DFT results

the reaction Ru(Me-amd)2(CO)2* → Ru(CH3NC(CH3)NCH2)(Me-amd)(CO)2* + H* on Ru(0001) precovered with 1.3 Me-amd per nm² (1.59 nm² cell, Me-amd: N,N'-dimethylacetamidinate) was studied in harmonic transition-state theory on RPBE//rev-vdW-DF2 (remark: the search may have missed a lower arrangement of the layer; may be too fast, as any rise to the separated fragments isn't counted), where its log10(kf/s⁻¹) at 200 °C equals 9.0, its log10(kf/s⁻¹) at 300 °C equals 9.7, its log10(kf/s⁻¹) at 400 °C equals 10.2 and its log₁₀ of the reaction probability per gas-surface collision at 300 °C, without blocking by the layer equals -15.1. Within harmonic transition-state theory on r2SCAN+rVV10//rev-vdW-DF2, the dissociation of Rh(acac)3* into Rh(acac)2* and acac* on Rh(111) with 11.4 preadsorbed Al atoms per nm² (1.57 nm² cell, acac: acetylacetonate) (remark: the same calculation in rev-vdW-DF2 missed its lab check on clean surfaces' barriers; the surface itself rearranges; the layer has a lower arrangement that the search missed; the barrier may be far too high, as the path may not begin at the reactant's lowest pose; the search may have missed a lower arrangement of the layer; the path may rise further; only an estimate, as no saddle converged; the slab's lower magnetic state isn't used; may be too fast, as any rise to the separated fragments isn't counted; further bonds break past the saddle) is found to have a log10(kf/s⁻¹) at 200 °C of -24.5, a log10(kf/s⁻¹) at 300 °C of -17.4 and a log10(kf/s⁻¹) at 400 °C of -12.4. the reaction H2* → 2 H* on Mo(110) precovered with 12.5 NH per nm² (1.12 nm² cell) was studied in harmonic transition-state theory on optB88-vdW//rev-vdW-DF2 (remark: the same calculation in rev-vdW-DF2 missed its lab check on clean surfaces' barriers), where its log10(kf/s⁻¹) at 200 °C equals 9.7, its log10(kf/s⁻¹) at 300 °C equals 9.9, its log10(kf/s⁻¹) at 400 °C equals 10.0, its common logarithm of the rate constant of the back reaction in s⁻¹ per site, at 300 °C and unit coverages equals 7.0 and its log₁₀ of the reaction probability per gas-surface collision at 300 °C, without blocking by the layer equals -2.3. the reaction CH3CH2CH2CH3* → CH3CH2CH2CH2* + H* on Ir(100) was studied in harmonic transition-state theory on RPBE//rev-vdW-DF2 (remark: the reactant is unbound in this method, so this means little), where its log10(kf/s⁻¹) at 200 °C equals 6.9, its log10(kf/s⁻¹) at 300 °C equals 7.9 and its log10(kf/s⁻¹) at 400 °C equals 8.6.